Computed values

- SrMg2Hg6 (Immm, orthorhombic), ε_biax = +3.6% in the (001) plane, all other strains zero: optB88-vdW density of states within about 0.2 eV of the Fermi energy 0.338 states/eV per atom
- VPd5As (P4/mmm): LDA density of states within about 0.2 eV of the Fermi energy 0.906 states/eV per atom, spin polarization near E_F 59.69 %, Hill shear modulus 66.72 GPa, polycrystalline Young's modulus (Hill) 180.3 GPa, C11 267.8 GPa, C12 170.7 GPa
- BaAsF (Cmcm, orthorhombic): r2SCAN (remark: doubtful: the k-mesh, or the interpolation on it, may be too coarse) density of states within about 0.2 eV of the Fermi energy 0.172 states/eV per atom
- NbHf2TaSi4 (Pmmm, orthorhombic): PBEsol density of states within about 0.2 eV of the Fermi energy 0.471 states/eV per atom
- La2Lu2Ge2O (I4/mmm, tetragonal): PBEsol+SOC density of states within about 0.2 eV of the Fermi energy 0.962 states/eV per atom
- Zr6In2N (P4/mmm, tetragonal), uniaxial [110] strain of -1%: PBEsol density of states within about 0.2 eV of the Fermi energy 0.988 states/eV per atom, strain energy 0.789 meV/atom, axial stress under uniaxial loading (tensile positive) -1.172 GPa
- PtNb2S6 (C2/m, monoclinic): r²SCAN+D3(BJ) (remark: doubtful: differences from other cells or methods may come from unequal k-meshes, smearings or other settings) density of states within about 0.2 eV of the Fermi energy 0.460 states/eV per atom
- Sr2FeWSe6 (Fm-3m): r2SCAN density of states within about 0.2 eV of the Fermi energy 0.500 states/eV per atom, spin polarization near E_F -64.34 %, largest single-site spin moment (m_max) 3.562 μ_B